r2SCAN predicts that Pt4Cu4Al in I4/mmm has an E_f of -0.3 eV/atom. r²SCAN+D4 gives BiSbTeS2 in Pnma an E_f of -0.3 eV/atom. r²SCAN0 gives Sr16PdZr7O32 in P2/m, No. 10 (spin-unpolarized) an E_f of -3.3 eV/atom. HSEsol predicts that NaLi2Sr8Cu2Si4Cl5 in R-3m, No. 166 has an E_f of -1.2 eV/atom. r2SCAN gives ordered MoSn15Ge7.5Si7.5Sb in P1, No. 1 an E_f of 0.2 eV/atom. r²SCAN+rVV10 predicts that GaTi2VO8 in Cmce has an E_f of -2.9 eV/atom. r2SCAN predicts that Ti2V2C3 in C2/m, No. 12 has an E_f of -0.8 eV/atom. r2SCAN gives TiRe2C2 in R-3m, No. 166 an E_f of -0.3 eV/atom. r²SCAN+rVV10 predicts that CsCu7 in P-3m1, No. 164 has an E_f of 0.0 eV/atom. HSEsol predicts that Ba16Ag15SiSb15Te in Amm2, No. 38 has an E_f of -0.9 eV/atom. r2SCAN gives Hf8Cu5Pb2H2 in Cmmm (no spin) an E_f of -0.2 eV/atom. PBEsol gives Hf3Sn2B3 in P-6m2 an E_f of -0.8 eV/atom. r2SCAN predicts that Sr4CuFeGe2O12 in P4/mmm has an E_f of -2.2 eV/atom. r²SCAN+rVV10 gives Na10H(CH3)(CN2)4 in P-1, No. 2 an E_f of -0.5 eV/atom. r2SCAN gives Pd7Al13 in Cm, No. 8 an E_f of -0.7 eV/atom. r2SCAN gives Na26ScNb7O32 in P1, No. 1 an E_f of -2.3 eV/atom.